When delafossite cuprous aluminate in R3̄m (-1% uniaxial strain along [0001]) is calculated with LAK, the CBM effective mass is 0.73 m_0.

We ran PBEsol on tungsten(VI) oxide in P4̄2₁m (-2.4% uniaxial strain along [001], other dimensions held) (remark: doubtful) and found that its CBM effective mass is 0.36 m_0. In the lab, unstrained WO3 (P21/c) shows an electron mass of 0.9 m_e (298 K, approximate value).

When TiMnO4 in P21/c is calculated with r2SCAN, the CBM effective mass is 0.62 m_0.

We ran HLE16 on rh-indium(III) oxide (+4.5% shear strain between [1-100] and [11-20]) and found that its CBM effective mass is 0.23 m_0. Measurements on unstrained In2O3 (cubic, Ia-3) find an electron mass of 0.3 m_e.

When GaAl₆P₄As₃ in R3m is calculated with PBEsol, the CBM effective mass is 0.32 m_0.

We ran LDA on C₆H₄BrNO in P2₁/c (at 2 GPa) (remark: doubtful) and found that its CBM effective mass is 5.24 m_0.

When Ag₂CaI₄ in C2/m is calculated with vdW-DF, the CBM effective mass is 0.33 m_0.

We ran r2SCAN+D3(BJ) on CaZnAsI in R3̄m (+5.4% shear strain between [1-100] and [0001]) and found that its CBM effective mass is 0.15 m_0.

We ran PBEsol on Rb₂HfCl₄Br₂ in C2/m (on the lattice of Cs2HfCl4Br2) (remark: doubtful) and found that its CBM effective mass is 1.85 m_0.

We ran r2SCAN on Cd₇Se₆Te in R3m and found that its CBM effective mass is 0.09 m_0.

We ran LDA on C₁₈H₄F₄N₄Te₄ in P1̄ (remark: doubtful: it relaxed to a cell whose proportions differ from the given one's by over 8%) and found that its CBM effective mass is 1.49 m_0.

When ordered Si₀.₅Ge₀.₅S₂ in I4̄ (-1% biaxial strain in the (100) plane) is calculated with SCAN, the CBM effective mass is 0.99 m_0.

We ran HSE06 on RbK2Cu3P2 in R-3m and found that its CBM effective mass is 0.41 m_0.

We ran rev-vdW-DF2 on oxygen in C2/m (at 3 GPa) (remark: doubtful) and found that its CBM effective mass is 1.28 m_0.

We ran PBEsol on Cs₂Pb₂STe₂ in C2/m and found that its CBM effective mass is 0.61 m_0.

We ran rSCAN on argyrodite Li₆PO₅Cl and found that its CBM effective mass is 0.58 m_0.

We ran TASK on Mo3Se3S2Te in Cm and found that its CBM effective mass is 0.84 m_0.

We ran PBEsol+D3 on high tridymite (silica) (+2.25% shear strain between [11-20] and [0001]) and found that its CBM effective mass is 2.30 m_0. In experiments on SiO2 (amorphous), the electron mass is 0.5 m_e (film, tunnelling effective mass, thermally grown thin oxide, Fowler-Nordheim tunnelling).

We ran rVV10 on Si₅H₁₀N₂Te₂ in C2/c (at 6 GPa) and found that its CBM effective mass is 0.88 m_0.

We ran PBEsol on GeZr₃O₈ in P4̄m2 and found that its CBM effective mass is 0.35 m_0.

When Mg₂ZnSn₃O₆ in Cm is calculated with r2SCAN, the CBM effective mass is 0.30 m_0.

When CaCdNb4O12 in C2/m (-1.5% uniaxial strain along [010]) is calculated with r2SCAN, the CBM effective mass is 1.52 m_0.

We ran LDA on palmierite-type strontium orthovanadate (+2% biaxial strain in the (10-10) plane) (remark: doubtful) and found that its CBM effective mass is 1.79 m_0.

When AgGaP₂Se₆ in P3̄1c is calculated with rev-vdW-DF2, the CBM effective mass is 0.17 m_0.